O-vacancy defect near the interface of an amorphous SiO2 film on amorphous InGaZnO4 (model #2) (interface 2, depth 3.4 Å into a-InGaZnO4, CN(Ga) = 1, CN(In) = 1, CN(Zn) = 1) was studied in HSE06 (remark: one site in one model), where its net spin moment (charge state +1) equals 1 μB, its shortest distance across the vacancy, Ga-Zn (charge state +1) equals 3.53 Å and its largest Hirshfeld spin of one atom, on In (charge state +1) equals 0.48 μB.
an O vacancy near the interface of SiO2 on the ±c polar faces of 4H-SiC (2.5 Å from the C-face 4H-SiC (000-1) interface (interface 2) into the amorphous SiO2, bonded to 2 Si) was studied in HSE06 (remark: one site in one model), where its net spin moment (charge state 0) equals 0.00 μB and its shortest distance across the vacancy, Si-Si (charge state 0) equals 2.63 Å.
Within HSE06, an O vacancy with extra H and F, near the a-Al2O3/a-InGaZnO4 interface (d_int = 0.6 Å (in a-Al2O3, from interface #1)) (remark: one site in one model) is found to have a net spin moment (charge state +2) of 0.00 μB.
Within HSE06, a Si dangling bond (three O back bonds) near the SiO2/Si(001) interface (model 3) (d_int = 3.6 Å (in a-SiO2, from interface #2)) (remark: one site in one model) is found to have a net spin moment (charge state -1) of 0.00 μB, a length of the Si atom's shortest bond, to O (charge state -1) of 1.73 Å and an intrinsic atomic orbital (IAO) charge of the Si atom (charge state -1) of 0.82 e.
Within HSE06, oxygen vacancy with incorporated nitrogen near the interface between amorphous HfO2 and the amorphous InGa3Zn2O8 beneath it (d_int = 2.5 Å (in a-InGa3Zn2O8, from interface #1)) (remark: one site in one model; its depth differs with its charge) is found to have a net spin moment (charge state +4) of 1 μB, a length of the N atom's shortest bond, to O (charge state +4) of 1.293 Å, an intrinsic atomic orbital (IAO) charge of the N atom (charge state +4) of 0.15 e and a largest Hirshfeld spin of one atom, on N (charge state +4) of 0.52 μB.
Sb-doped puckered SnS monolayer, Sb on the Sn sublattice, free-standing was studied in HSE06 (remark: such sites, shapes and spins missed their lab check), where its net spin moment (charge -1) equals 0.0 μB, its distance from the Sb atom to its nearest neighbour, S (charge -1) equals 2.46 Å, its Bader charge of the Sb atom (charge -1) equals 0.63 e, its net spin moment (charge -2) equals 1 μB, its distance from the Sb atom to its nearest neighbour, S (charge -2) equals 2.45 Å and its Bader charge of the Sb atom (charge -2) equals 0.25 e.
Within HSE06, an adatom of Bi on free-standing monolayer phosphorene (remark: such sites, shapes and spins missed their lab check) is found to have a net spin moment (charge +1) of 0.0 μB, a distance from the Bi atom to its nearest neighbour, P (charge +1) of 2.62 Å, a height of the Bi atom above the sheet's outer atomic plane (charge +1) of 1.86 Å, a Bader charge of the Bi atom (charge +1) of 0.46 e, a net spin moment (charge 0) of 1 μB and a distance from the Bi atom to its nearest neighbour, P (charge 0) of 2.53 Å.
Within HSE06, an O vacancy near the interface of amorphous Al2O3 on amorphous In3GaZn2O8 (4.2 Å into the amorphous Al2O3 from interface 1, at a site bonded to 3 Al) (remark: one site in one model) is found to have a net spin moment (charge state 0) of 0.00 μB and a shortest distance across the vacancy, Al-Al (charge state 0) of 2.74 Å.
interstitial H near the interface of Si3N4 on Si(001) (0.5 Å into the Si from interface 1, bonded to 1 N at charge +1, bonded to 2 Si at charge -1) was studied in HSE06 (remark: one site in one model; the H stays a proton, with its electrons on the stack's own atoms), where its net spin moment (charge state 0) equals 1 μB, its length of the H atom's shortest bond, to N (charge state 0) equals 1.011 Å, its intrinsic atomic orbital (IAO) charge of the H atom (charge state 0) equals 0.31 e and its largest Hirshfeld spin of one atom, on Si (charge state 0) equals 0.39 μB.
Within HSE06, silver adatom on a free-standing trigonal-prismatic (2H) WS2 monolayer (remark: such sites, shapes and spins missed their lab check) is found to have a net spin moment (charge +1) of 0.0 μB, a distance from the Ag atom to its nearest neighbour, S (charge +1) of 2.68 Å, a height of the Ag atom above the sheet's outer atomic plane (charge +1) of 1.97 Å, a Bader charge of the Ag atom (charge +1) of 0.63 e, a net spin moment (charge 0) of 1 μB and a distance from the Ag atom to its nearest neighbour, S (charge 0) of 2.92 Å.
La substitutional at the Pt site of freestanding single-layer 1T-PtSe2 was studied in HSE06 (remark: such sites, shapes and spins missed their lab check), where its net spin moment (charge -1) equals 0.0 μB, its distance from the La atom to its nearest neighbour, Se (charge -1) equals 2.95 Å and its Bader charge of the La atom (charge -1) equals 1.86 e.
an extra Ru atom in amorphous SiOₓ with x = 1.5 (charge 0, mean over cells) was studied in r²SCAN (remark: the glass is a bond-switching model; an electronic state is unsure), where its net spin moment (at the transition state of migration) equals 1 μB, its distance from Ru to its nearest atom (at the transition state of migration) equals 2.15 Å and its strain energy of the glass (at the transition state of migration) equals 1.65 eV.
tin on the gallium site with added hydrogen near the interface of a-Al2O3 on a-InGa3Zn2O8 (d_int = 6.3 Å (in a-InGa3Zn2O8, from interface #1)) was studied in HSE06 (remark: one site in one model), where its net spin moment (charge state +1) equals 1 μB and its largest Hirshfeld spin of one atom, on Sn (charge state +1) equals 0.30 μB.
Within HSE06, an O vacancy near the interface of monoclinic HfO2(001) on amorphous SiO2 (2-coordinated site (all Si) in amorphous SiO2, 6.2 Å away from interface 2) (remark: one site in one model) is found to have a net spin moment (charge state +1) of 1 μB, a shortest distance across the vacancy, Si-Si (charge state +1) of 4.81 Å and a largest Hirshfeld spin of one atom, on Si (charge state +1) of 0.68 μB.
Within HSE06, a complex of added F and an As dangling bond (back bonds to two Ga and one In) in the vicinity of the Al2O3–In0.5Ga0.5As(110) interface (1.0 Å into In0.5Ga0.5As from interface 2, the lower-side (110) In0.5Ga0.5As–Al2O3 interface) (remark: one site in one model; the passivant also bonds to other atoms) is found to have a net spin moment (charge state 0) of 0.00 μB, a length of the F atom's shortest bond, to As (charge state 0) of 1.889 Å and an intrinsic atomic orbital (IAO) charge of the F atom (charge state 0) of -0.44 e.
Within HSE06, V_Ge near the interface of a pseudomorphic Si0.5Ge0.5 epilayer on Si(001) (Si0.5Ge0.5 side of interface 1, d = 7.8 Å, NN = 2 Ge + 2 Si) (remark: one site in one model) is found to have a net spin moment (charge state -1) of 1 μB, a shortest distance across the vacancy, Si-Si (charge state -1) of 2.81 Å and a largest Hirshfeld spin of one atom, on Ge (charge state -1) of 0.18 μB.